Simulation summary

crystal	case	theory	remark	result
gas-phase reaction Pb(OiPr)2 → Pb(OH)(OiPr) + propene	-	transition-state theory on ωB97M-V//PBE0-D3(BJ)	not checked against measurements	log10 of the high-pressure rate constant in s⁻¹ (200 °C) -14.8; log10 of the high-pressure rate constant in s⁻¹ (300 °C) -9.9; log10 of the high-pressure rate constant in s⁻¹ (400 °C) -6.4
HF binding to [TiF(OH)(H$_{2}$O)$_{4}$]²⁺ in water (giving [TiF$_{2}$(H$_{2}$O)$_{4}$]²⁺ + H$_{2}$O)	-	r²SCAN-D4/SMD//B3LYP-D4 with no outer waters	not checked against measurements, and ωB97M-V/SMD's mean absolute error on binding constants is 8.1 log units	log10 of the equilibrium constant at 25 °C 2.7
amorphous In-Ga-O with In:Ga = 1:1	O atom (bonded to 2 In and 2 Ga; 3.29 Å from the defect) at interstitial H (charge +1; as a hydroxyl; nearest metals Ga at 2.5 Å, Ga at 2.7 Å, In at 2.7 Å, In at 2.7 Å and Ga at 2.8 Å)	LAK on r²SCAN geometries	such values missed their lab check; a learned potential made the glass; the sign means little, as η is near 1	quadrupole coupling C_Q of ¹⁷O -2.17 MHz
one Hf atom filling a single Ta vacancy 1.3 Å beneath the Al-terminated (110) facet of Al$_{3}$Ta	-	rev-vdW-DF2	-	height of Hf above the clean surface's top atoms -1.15 Å; displacement of Hf from the lattice site 0.11 Å; distance from Hf to the nearest Al 2.74 Å; Bader charge of Hf 0.62 e; largest displacement of a host atom 0.07 Å